DFT results

MS-PBEl run on V₅Mo₂, slab model of the (100) surface, slab thickness ca. 9 Å, Miller indices {332} in the underlying cubic lattice, Ta substitution at the outermost V positions finished: theoretical E_g = 0.00 eV
HSE06 hybrid DFT run on NaCaCoH₆ (F4̄3m), (110) face, film thickness 7.3 Å finished: theoretical E_g = 4.39 eV
r²SCAN+D3(BJ) run on Cd₂STe (Pmn2₁), (100) face, film thickness 13.1 Å finished: theoretical E_g = 1.80 eV
HSE06 hybrid DFT run on LaUAs2 (P4/mmm), (110) surface, 5.9 Å film finished: theoretical E_g = 0.00 eV
r2SCAN meta-GGA run on TiIrAl₂ (I4̄m2) finished: theoretical E_g = 0.00 eV
PBEsol+SOC run on YbCr₂Si₂ (I4/mmm), (100) face, film thickness 3.7 Å (remark: 4f levels left out) finished: theoretical E_g = 0.00 eV
vdW-DF3-opt1 run on 2H-carborundum (P6₃mc) finished: theoretical E_g = 2.27 eV [measured: band gap = 3.3 eV (2H)]
HISS run on Mg₆Pd₂Zn (P3̄m1), (112̄0) face, film thickness 9.2 Å finished: theoretical E_g = 0.00 eV
PBEsol+DMFT run on CrMn2Ga (P4/mmm) finished: theoretical E_g = 0.00 eV
HSE06 hybrid DFT run on LaNiO₃ (C2/c), (010) face, film thickness 10.9 Å finished: theoretical E_g = 0.00 eV [measured: bulk LaNiO3 (phase not stated): band gap = 0 eV (metallic, no gap)]
HSE06 hybrid DFT run on RbO₄Br (Pnma) finished: theoretical E_g = 5.94 eV
SOGGA11-X run on Sr₂SnSb₂ (Cmc2₁) finished: theoretical E_g = 1.64 eV
HSE06 hybrid DFT run on FeIrGa (P-62m) finished: theoretical E_g = 0.00 eV
HSE06 hybrid DFT run on SrMg₂PtGa (I4mm), (100) face, film thickness 4.4 Å finished: theoretical E_g = 0.00 eV
HSE06 hybrid DFT run on OsTe2 (Pnnm), (100) surface, 10.5 Å film finished: theoretical E_g = 0.00 eV
HSE06 hybrid DFT run on Li₂ZnSiS₄ (I4̄), (100) face, film thickness 13.8 Å finished: theoretical E_g = 4.02 eV [measured: bulk Li2ZnSiS4 (orthorhombic): band gap = 3.9 eV]